Computed values

DFT (r2SCAN) predicts that Ti3SiO8 (space group Immm) has a hole effective mass (harmonic mean over directions) of 1.832 m0 and a ΔH_mix relative to TiO2 (P42/mnm) and SiO2 (P42/mnm) of 47.77 meV/atom.

DFT (PBE) predicts that cubic BaSr3F8 (space group Pm-3m) has a hole effective mass (harmonic mean over directions) of 2.785 m0.

DFT (PBEsol) predicts that monoclinic GeHfSn2Si2N8 (space group Pm) (remark: doubtful) has a hole effective mass (harmonic mean over directions) of 1.636 m0.

PBE+D3(BJ) gives a sheet of SnSSe (space group P2/m) (3 layers) a hole effective mass (harmonic mean over directions) of 0.496 m0.

DFT (PBE) predicts that rhombohedral K2B2ZrO6 (space group R-3m) (remark: doubtful) has a hole effective mass (harmonic mean over directions) of 1.757 m0.

PBE+D3(BJ) gives In3Ga9Te2SeS9 (space group P31m) a hole effective mass (harmonic mean over directions) of 0.307 m0 and a ΔH_mix relative to InGa3SeS3 (P3m1) and InGa3TeS3 (P3m1) of -2.990 meV/atom.

vdW-DF-C09 gives Y2Sc3InN6 (space group C2/m) a hole effective mass (harmonic mean over directions) of 0.570 m0.

DFT (PBE) gives tetragonal CsPbICl2 (space group P4/mmm) a hole effective mass (harmonic mean over directions) of 0.196 m0, an ω_max(Γ) of the simulation cell of 92.10 cm⁻¹, a modulus of rigidity (Hill average) of 8.51 GPa, an isotropic Young's modulus in the Voigt–Reuss–Hill (VRH) scheme of 22.18 GPa, a Hill-averaged Poisson ratio of 0.304 and a polycrystalline P-wave velocity of 2.701 km s⁻¹.

DFT (PBE) gives orthorhombic BaCa3Zn2N4 (space group Amm2) a hole effective mass (harmonic mean over directions) of 0.684 m0, a modulus of rigidity (Hill average) of 29.58 GPa, an isotropic Young's modulus in the Voigt–Reuss–Hill (VRH) scheme of 77.19 GPa, an ω_max(Γ) of the simulation cell of 670.2 cm⁻¹, a ΔH_mix relative to Ca2ZnN2 (I4/mmm) and Ba2ZnN2 (I4/mmm) of 90.99 meV/atom and a Hill-averaged Poisson ratio of 0.305.

WC predicts that hexagonal InGaS2 (space group P6_3mc) has a hole effective mass (harmonic mean over directions) of 0.278 m0.

GLLB-SC gives monoclinic Mo2Se3Te (space group Cm) a hole effective mass (harmonic mean over directions) of 1.065 m0.

DFT (PBEsol) gives monoclinic YSc3AlN5 (space group Cm) (remark: doubtful: the gap is so narrow that the bands may be inverted) a hole effective mass (harmonic mean over directions) of 0.398 m0.

DFT-LDA predicts that rhombohedral ZnSnO3 (zinc metastannate) (space group R32) has a hole effective mass (harmonic mean over directions) of 1.641 m0, a modulus of rigidity (Hill average) of 64.43 GPa, an isotropic Young's modulus in the Voigt–Reuss–Hill (VRH) scheme of 173.1 GPa, an elastic stiffness constant C11 of 301.3 GPa, an elastic stiffness constant C12 of 168.7 GPa and an elastic stiffness constant C13 of 120.8 GPa.

r2SCAN+rVV10 predicts that monoclinic ScSb3Se2Te4 (space group Pm) has a hole effective mass (harmonic mean over directions) of 0.144 m0.

PBEsol+D3(BJ) predicts that a sheet of hexagonal Hg3AsSe3SI (space group P6_3mc) (2 layers) has a hole effective mass (harmonic mean over directions) of 0.530 m0.

DFT (PBEsol) gives monoclinic Cd2ZnTe3 (space group Pm) a hole effective mass (harmonic mean over directions) of 0.160 m0.

DFT (PBEsol) gives monoclinic Ge2SnSi3N8 (space group Pm) (remark: doubtful) a hole effective mass (harmonic mean over directions) of 8.001 m0.

r2SCAN+rVV10 predicts that monoclinic WSSe (space group Cm) has a hole effective mass (harmonic mean over directions) of 0.738 m0.

DFT-LDA predicts that a sheet of monoclinic Sn3GeSSe7 (space group Pm) (2 layers) has a hole effective mass (harmonic mean over directions) of 0.302 m0.

DFT (r2SCAN) predicts that RbKTiCl6 (space group F-43m) (remark: doubtful) has a hole effective mass (harmonic mean over directions) of 1.530 m0.

DFT (PBEsol) gives rhombohedral ScInAlGaO6 (space group R3) a hole effective mass (harmonic mean over directions) of 1.709 m0, a modulus of rigidity (Hill average) of 85.43 GPa, an isotropic Young's modulus in the Voigt–Reuss–Hill (VRH) scheme of 221.9 GPa, an elastic stiffness constant C11 of 348.2 GPa, an elastic stiffness constant C12 of 168.6 GPa and an elastic stiffness constant C13 of 105.4 GPa.

BLYP gives rhombohedral LaScO3 (lanthanum scandate) (space group R-3c) a hole effective mass (harmonic mean over directions) of 0.862 m0.

mBJ gives tetragonal SrPbZrHfO6 (space group I-4) (remark: doubtful) a hole effective mass (harmonic mean over directions) of 1.652 m0.

DFT (PBEsol) gives rhombohedral Pb2SeTe (space group R-3m) a hole effective mass (harmonic mean over directions) of 0.103 m0.